DFT results

double perovskite Cs2AgAuCl6 (100) [I4/mmm, No. 139], 7.2 Å slab by HISS+SOC -> calculated smallest direct gap 3.149 eV